| compound | system | theory | remark | result |
|---|---|---|---|---|
| nickel cluster (n = 4) on a monolayer WS₂ support | lowest-energy flat-lying configuration | r2SCAN+rVV10 | - | shortest Ni-Ni distance within the cluster 2.98 Å; shortest distance to a surface S atom 2.05 Å; net Bader charge on the cluster 1.28 e; net Hirshfeld spin moment on the cluster 0.0 μB; adhesion energy against the free cluster frozen in this shape (positive if bound) 8.61 eV |
| nickel cluster (n = 6) on a graphene support | lowest-energy non-flat-lying structure | r2SCAN+rVV10 | - | shortest Ni-Ni distance within the cluster 2.26 Å; shortest distance to a surface C atom 2.02 Å; net Bader charge on the cluster 0.58 e; net Hirshfeld spin moment on the cluster 6.1 μB; adhesion energy against the free cluster frozen in this shape (positive if bound) 1.63 eV |
| Ni5/Al(111) | lowest-energy non-flat-lying structure | r2SCAN+rVV10 | - | shortest Ni-Ni distance within the cluster 2.25 Å; shortest distance to a surface Al atom 2.28 Å; net Hirshfeld spin moment on the cluster 1.2 μB; adhesion energy against the free cluster frozen in this shape (positive if bound) 10.30 eV |
| a 5-atom Ni cluster on bare ZrN(100) | lowest heaped or upright form | r2SCAN+rVV10 | - | shortest Ni-Ni distance within the cluster 2.32 Å; shortest distance to a surface N atom 1.87 Å; net Bader charge on the cluster -1.23 e; net Hirshfeld spin moment on the cluster 2.4 μB; adhesion energy against the free cluster frozen in this shape (positive if bound) 10.11 eV |
| a 6-atom Ni cluster on bare cubic TaN(100), distorted | lowest heaped or upright form | DFT-PBEsol | the heaped form may be barely stable, or a saddle; a soft, vacancy-free slab, unlike the real crystal | shortest Ni-Ni distance within the cluster 2.29 Å; shortest distance to a surface N atom 1.85 Å; net Bader charge on the cluster -0.54 e; net Hirshfeld spin moment on the cluster 0.0 μB; adhesion energy against the free cluster frozen in this shape (positive if bound) 12.69 eV |
| Ni3/W(110) | lowest-energy flat-lying configuration | r2SCAN+rVV10 | - | shortest Ni-Ni distance within the cluster 2.51 Å; shortest distance to a surface W atom 2.37 Å; net Bader charge on the cluster -1.12 e; net Hirshfeld spin moment on the cluster 0.0 μB; adhesion energy against the free cluster frozen in this shape (positive if bound) 11.13 eV |
| Ni_6 cluster on the clean W-terminated WC(0001) surface | lowest-energy flat-lying configuration | r2SCAN+rVV10 | - | shortest Ni-Ni distance within the cluster 2.57 Å; shortest distance to a surface W atom 2.39 Å; net Bader charge on the cluster -2.02 e; net Hirshfeld spin moment on the cluster 2.1 μB; adhesion energy against the free cluster frozen in this shape (positive if bound) 17.67 eV |
| 5-atom Ni cluster on the hydroxylated α-Al₂O₃(0001) surface (bridging OH density 15.3 nm⁻²) | lowest-energy flat-lying configuration | r2SCAN+rVV10 | may include a change of the surface itself; the flat form isn't level | shortest Ni-Ni distance within the cluster 2.22 Å; shortest distance to a surface O atom 2.12 Å; net Bader charge on the cluster 0.07 e; net Hirshfeld spin moment on the cluster 5.7 μB; adhesion energy against the free cluster frozen in this shape (positive if bound) 1.63 eV |
| a 3-atom Ni cluster on bare InP(110) | lowest form found, including any reaction with the surface | r2SCAN+rVV10 | an atom lies within the surface; it reacts with the surface, and a lower structure may well be missing | shortest Ni-Ni distance within the cluster 2.45 Å; shortest distance to a surface P atom 2.16 Å; net Bader charge on the cluster 0.17 e; net Hirshfeld spin moment on the cluster 0.0 μB; adhesion energy against the free cluster frozen in this shape (positive if bound) 9.20 eV |
| Ni5 cluster on freestanding monolayer MoS₂ with one in 16 top S atoms missing | lowest-energy flat-lying configuration | r2SCAN+rVV10 | - | shortest Ni-Ni distance within the cluster 2.34 Å; shortest distance to a surface S atom 2.07 Å; net Bader charge on the cluster 0.96 e; net Hirshfeld spin moment on the cluster 0.0 μB; adhesion energy against the free cluster frozen in this shape (positive if bound) 11.04 eV |
| a 3-atom Ni cluster on α-cristobalite SiO2(101) with 4.9 single silanols per nm² | lowest heaped or upright form | r2SCAN+rVV10 | - | shortest Ni-Ni distance within the cluster 2.14 Å; shortest distance to a surface O atom 1.97 Å; net Bader charge on the cluster 0.11 e; net Hirshfeld spin moment on the cluster 2.1 μB; adhesion energy against the free cluster frozen in this shape (positive if bound) 1.92 eV |
| Ni2/Rh(111) | lowest-energy flat-lying configuration | DFT-PBEsol | - | shortest Ni-Ni distance within the cluster 2.38 Å; shortest distance to a surface Rh atom 2.37 Å; net Bader charge on the cluster 0.26 e; net Hirshfeld spin moment on the cluster 1.0 μB; adhesion energy against the free cluster frozen in this shape (positive if bound) 6.22 eV |
| Ni4/Ti(0001) | lowest-energy non-flat-lying structure | DFT-PBEsol | the program warned about an electronic state; the slab's magnetism may be an artefact | shortest Ni-Ni distance within the cluster 2.29 Å; shortest distance to a surface Ti atom 2.35 Å; net Hirshfeld spin moment on the cluster 0.0 μB; adhesion energy against the free cluster frozen in this shape (positive if bound) 11.35 eV |
| Ni_4/m-HfO₂(1̄11) (clean surface) | lowest-energy non-flat-lying structure | r2SCAN+rVV10 | - | shortest Ni-Ni distance within the cluster 2.22 Å; shortest distance to a surface O atom 1.91 Å; net Bader charge on the cluster 0.30 e; net Hirshfeld spin moment on the cluster 2.2 μB; adhesion energy against the free cluster frozen in this shape (positive if bound) 5.71 eV |
| Ni2/Ru(0001) | lowest-energy flat-lying configuration | r2SCAN+rVV10 | - | shortest Ni-Ni distance within the cluster 2.41 Å; shortest distance to a surface Ru atom 2.37 Å; net Bader charge on the cluster 0.05 e; net Hirshfeld spin moment on the cluster 1.4 μB; adhesion energy against the free cluster frozen in this shape (positive if bound) 6.48 eV |
| adsorbed Ni4 cluster on the basal plane of monolayer 1T-HfS₂ | lowest-energy flat-lying configuration | r2SCAN+rVV10 | - | shortest Ni-Ni distance within the cluster 2.35 Å; shortest distance to a surface S atom 2.08 Å; net Bader charge on the cluster 0.60 e; net Hirshfeld spin moment on the cluster 0.0 μB; adhesion energy against the free cluster frozen in this shape (positive if bound) 9.98 eV |